Computed values

The $\mathrm{Sb_{As}}$ defect in Ga$_{4}$N$_{2}$PAs [Amm2] (substitution level 1/6) was studied in hybrid DFT (HSE06) (remark: doubtful: it includes the strain energy of another functional's geometry), where its energy of substitution equals 1.75 eV. Within DFT-PBEsol, YbIr [Pm$\bar{3}$m] is found to have an E$_{f}$ of -0.41 eV per atom. Within DFT (r2SCAN), a neutral Nb vacancy in NbSi7C8 [P-4m2] (64-atom cell) is found to have a mean radial displacement of the defect's first coordination shell (positive outward) of 0.034 Å and a displacement d$_{max}$ of the most displaced host atom of 0.088 Å. Within DFT-PBEsol, the (100) surface plane of manganese aluminum [Pmma] (film thickness 8.5 Å) is found to have a total magnetic moment per atom of 1.21 μB per atom. Within rVV10, Hf$_{2}$TaTe$_{6}$ [C2/m] is found to have an E$_{f}$ of -0.56 eV per atom. A neutral O-site vacancy (4-fold site) in Cs1 Fe1 Mo2 O8 [P-3, No. 147] (36 atoms/cell) was studied in DD-RSH-CAM (remark: not the ground state; doubtful), where its calculated largest gap near E$_{F}$ equals 3.461 eV and its net magnetic moment of the simulation cell (spin only) equals 15 μB. Within DFT-PBEsol, Mg$_{5}$In$_{6}$Ga [Immm] (remark: without LO-TO splitting) is found to have a highest phonon wavenumber at q = 0 (without LO–TO splitting) of 205 cm^-1. Ag substituting for Rh in Sc4RhNi2Zn [R-3m] (1 in 4) was studied in DFT-PBEsol, where its near-Fermi-level density of states (DOS, window half-width ≈ 0.4 eV) equals 0.713 states/eV per atom. Within r²SCAN+D3(BJ)-ATM, the neutral $\mathrm{V_{Th}}$ defect in ThZrTiO$_{6}$ [Cm] (36-atom simulation cell) is found to have a net magnetic moment of the simulation cell (spin only) of 4 μB and a max. atomic spin moment m$_{s}$ of 0.647 μB. The neutral $\mathrm{V_{Pd}}$ defect in Pd$_{4}$Zn$_{2}$GaSn [P4/mmm] (32-atom supercell, elemental reference states) was studied in DFT (r2SCAN), where its formation energy E$_{f}$ equals 1.00 eV. Within HISS, MgLa$_{2}$GeO$_{6}$ [R$\bar{3}$] is found to have a calculated largest gap near E$_{F}$ of 6.819 eV and a calculated energy gap between occupied and unoccupied states of 6.819 eV. The neutral $\mathrm{V_{Co}}$ defect in Ti$_{2}$Co [I4/mcm] (cobalt-rich, 24 atoms/cell) was studied in MACE-MPA-0 (machine-learned potential), where its formation energy E$_{f}$ equals 2.10 eV. Within LAK, Y$_{3}$MoO$_{6}$ [R$\bar{3}$] (remark: doubtful: it includes the strain energy of another functional's geometry) is found to have an E$_{f}$ of -3.45 eV per atom. P substituting for N in Cr3CN [Cmcm] (1 in 6) was studied in SOGGA, where its near-Fermi-level density of states (DOS, window half-width ≈ 0.4 eV) equals 0.870 states/eV per atom. ZrCuGe [I4/mmm] was studied in hybrid DFT (HSE06), where its incompressibility equals 135 GPa. Within DFT (r2SCAN), Cd substituting for Tl in Tl2TeCl2Br4 [C2/m] (1 in 8) is found to have an average distance from the dopant site to its 11 nearest neighbors of 3.566 Å and a volumetric strain based on volume per atom of 4.136 %. Within hybrid DFT (HSE06), the neutral $\mathrm{V_{N}}$ defect (site 1 of 2) in In$_{6}$N$_{2}$P$_{3}$Sb [Pm] (24-atom simulation cell) is found to have a near-Fermi-level density of states (DOS, window half-width ≈ 0.4 eV) of 0.110 states/eV per atom. Hf6InGaN [F-43m] was studied in SCAN, where its calculated band-gap energy equals 0.00 eV. The (100) surface plane of ZrPd$_{7}$As$_{2}$ [I4/mmm] (film thickness 4.0 Å) was studied in vdW-DF2, where its work function equals 4.97 eV. Within hybrid DFT (HSE06), TiTaSb [I4/mmm] is found to have a near-Fermi-level density of states (DOS, window half-width ≈ 0.2 eV) of 0.431 states/eV per atom. Within DFT-PBEsol, V$_{2}$CrMn [Fm$\bar{3}$m] is found to have a near-Fermi-level density of states (DOS, window half-width ≈ 0.4 eV) of 0.635 states/eV per atom. Within BEEF-vdW, the (0001) surface plane of Ni$_{3}$Cu$_{2}$Al [P$\bar{3}$m1] (film thickness 12.3 Å) is found to have a work function of 5.05 eV. Within HSE12s, the $\mathrm{S_{B}}$ defect in AlB2-type niobium diboride [P6/mmm] (substitution level 1/16) is found to have a near-Fermi-level density of states (DOS, window half-width ≈ 0.4 eV) of 0.351 states/eV per atom. A neutral Ge-on-Si antisite (site 2 of 3) in Ge4Si3 [I-4m2] (70-atom cell, Si-rich) was studied in hybrid DFT (HSE06) (remark: doubtful: it includes the strain energy of another functional's geometry), where its formation energy E$_{f}$ equals -0.03 eV. The (001) surface plane of Ti$_{4}$SnTe$_{8}$ [F$\bar{4}$3m] (film thickness 5.6 Å) was studied in hybrid DFT (HSE06), where its calculated band-gap energy equals 0.42 eV. The $\mathrm{Zn_{Tl}}$ defect (4-fold site) in Tl$_{4}$ZrS$_{4}$ [C2/m] (substitution level 1/12) was studied in DFT (r2SCAN) (remark: doubtful: the k-mesh, or the interpolation on it, may be too coarse), where its net magnetic moment of the simulation cell (spin only) equals 0.332 μB and its max. atomic spin moment m$_{s}$ equals 0.014 μB. TaPd$_{9}$Ga$_{2}$ [I4/mmm] was studied in DFT-PBEsol, where its near-Fermi-level density of states (DOS, window half-width ≈ 0.4 eV) equals 0.459 states/eV per atom. ZrTiNb2N4 [P3m1] was studied in DFT-PBEsol, where its near-Fermi-level density of states (DOS, window half-width ≈ 0.2 eV) equals 0.363 states/eV per atom, its G$_{VRH}$ equals 161.1 GPa, its E$_{VRH}$ equals 411.0 GPa, its c$_{11}$ equals 551.6 GPa, its c$_{12}$ equals 182.2 GPa and its c$_{13}$ equals 169.5 GPa. Within DFT-PBEsol, LiRhF6 [R-3] is found to have a near-Fermi-level density of states (DOS, window half-width ≈ 0.4 eV) of 0.515 states/eV per atom, a spin polarization ratio near the Fermi energy of -85.02 % and a max. atomic spin moment m$_{s}$ of 1.147 μB. SrMg4Ge3 [P4/mmm] was studied in hybrid DFT (HSE06), where its near-Fermi-level density of states (DOS, window half-width ≈ 0.4 eV) equals 0.112 states/eV per atom. The $\mathrm{Se_{N}}$ defect in ZnGaNO [Pca2$_{1}$] (substitution level 1/8) was studied in DFT (r2SCAN), where its lattice parameter a equals 5.657 Å, its unit-cell parameter b equals 6.502 Å, its cell length c equals 5.331 Å, its average distance from the dopant site to its 4 nearest neighbors equals 2.373 Å and its volumetric strain based on volume per atom equals 5.670 %. Within MACE-MPA-0 (machine-learned potential), the (110) surface plane of PtPdTe$_{4}$ [C2/m] (film thickness 11.9 Å) is found to have a γ$_{surf}$ of 0.58 J/m².